Calculated properties

Crystal; System; Method; Remark; Result
amorphous SiO2 with 4.1 OH/nm²; reaction O-H* + SiH(NMe2)3 → O-SiH(NMe2)2* + HNMe2 (first ligand exchange), 1.45 nm² simulation cell; HSE06-D3(BJ)//r2SCAN+rVV10; "r2SCAN+rVV10 missed its lab check on barriers; a higher saddle may lie on the way; a lower path may exist; one patch of a glass that a learned potential made; the saddle covers only a later part of the step"; "forward reaction barrier from the adsorbed state 0.71 eV; transition-state energy relative to the separated reactants -0.62 eV; ΔE‡_rev (adsorbed products) 0.66 eV; maximum uphill energy along the full pathway through desorption, from any state to any later one 0.71 eV"
hydrogen-terminated silicon (111) with one Si-H bond per top-layer atom; etch step (*Si)3Si• + PF5(g) → (*Si)3SiF + PF4(g) (the dangling bond taking F from PF5), lateral cell size: 1.15 nm²; r2SCAN+rVV10; "this method missed its lab check on barriers; semilocal DFT tends to lower or remove radicals' barriers"; "ΔE‡ relative to the adsorbed reactants 0.81 eV; transition-state energy relative to the separated reactants 0.60 eV; ΔE‡_rev (adsorbed products → TS) 1.09 eV; largest forward energy span between any two states of the reaction profile, including desorption 0.81 eV"
amorphous HfO2 with 6.7 OH/nm²; "reaction C4H10O3P* + H2O → BuPO3H2 + OH* at a full inhibitor layer of butylphosphonic acid (bound by BuPO3H2 + OH* → PC4H10O3* + H2O; 3.3 per nm²), 1.19 nm² periodic slab model"; r2SCAN+rVV10; "this method missed its lab check on layers' densities and losses; includes a rearrangement of the surface; one patch of a glass that a learned potential made; the saddle may be that of another motion"; transition-state energy relative to the adsorbed state 0.91 eV
Si0.5Ge0.5(100)-(2×1), with one H on each dimer atom; reaction Si-H* + SiH2Cl2 → Si-Cl* + SiH3Cl, 1.22 nm² cell; optB88-vdW//r2SCAN+rVV10; "r2SCAN+rVV10 missed its lab check on barriers; one random arrangement of the alloy"; "transition-state energy relative to the adsorbed state 1.37 eV; transition-state energy relative to the separated reactants 0.97 eV"
hydrogen-terminated germanium (111) with one Ge-H bond per top-layer atom; etch step (*Ge)3GeH + HF(g) + H2O(g) → (*Ge)2GeHF + *GeH + H2O(g) (HF breaking the Ge-Ge back bond, with H2O as the proton's relay), lateral cell size: 1.25 nm²; HSE06-D3(BJ)//r2SCAN+rVV10 with a ωB97M-V cluster correction; r2SCAN+rVV10 missed its lab check on barriers; "ΔE‡ relative to the adsorbed reactants 2.59 eV; transition-state energy relative to the separated reactants 1.97 eV; ΔE‡_rev (adsorbed products → TS) 1.65 eV"
amorphous Al2O3 with 7.2 OH/nm²; reaction Si(nPr)Cl3 → Si(nPr)Cl2* + Cl* (Si(nPr)Cl3 = trichloro(propyl)silane), 1.11 nm² periodic slab model; rev-vdW-DF2//r2SCAN+rVV10; "r2SCAN+rVV10 missed its lab check on barriers; includes a surface proton's move; one patch of a glass that a learned potential made; the slab has a lower form"; transition-state energy relative to the adsorbed state 0.79 eV